Simulation summary

rhombohedral CdO₆Sn₂Sr in R3; r2SCAN+D3(BJ)-ATM; conduction-band effective mass: 0.27 m0
Hf2ZrS2Se4 in C2/m; r2SCAN+D3(BJ) (remark: doubtful); conduction-band effective mass: 0.53 m0
tetragonal HgMg₂Se₄Zn in I4̄2m; mBEEF; conduction-band effective mass: 0.17 m0
KSbF6 in Fm-3m; PBEsol+D3(BJ); conduction-band effective mass: 1.06 m0